monoclinic Ga2O3, Ca-for-Ga substitution next to a Fe-for-Ga substitution, net charge +1, electron spin 3/2, host Ga sites with 6 bonds to O averaging 2.00 Å and 6 averaging 2.00 Å, symmetry close to C1
functional: HSE06 hybrid DFT
remark: the ground state is unsure
net spin magnetization summed over all Ca sites: 0.00 electrons
net spin magnetization summed over all Fe sites: 2.81 electrons
net spin magnetization summed over all Ga sites: 0.03 electrons
net spin magnetization summed over all O sites: 0.16 electrons